amorphous InGaZnO4 cooled from the melt at 3 K/ps, O atom (neighbours Ga at 1.94 Å (which has 5 O), Zn at 2.00 Å (4 O), Zn at 2.00 Å (4 O), Ga at 2.05 Å (4 O); 2.39 Å from the defect) at interstitial H (charge -1; as H on metal; nearest metals Ga at 1.7 Å, Zn at 1.9 Å, Ga at 2.4 Å, Ga at 2.6 Å and Ga at 3.2 Å) | HSE06 on r²SCAN geometries (remark: such values missed their lab check; a learned potential made the glass; usually not the lowest form at this charge) | quadrupole coupling C_Q of ¹⁷O 2.10 MHz | field-gradient asymmetry η 0.81